Q: What does PBEsol ΔSCF on r²SCAN geometries give for P-site S adjacent to In-site Mg (S_P–Mg_In) in ZB InP (charge 0, atom: P with 1 Mg at 2.50 Å and 3 In at 2.53 to 2.55 Å, 2.5 Å from the defect) (remark: such values missed their lab check, which had only other elements; one k-point can split like atoms by about 0.3 eV)?
A: The core-level P 2p binding-energy shift (relative to the perfect crystal) is -0.34 eV.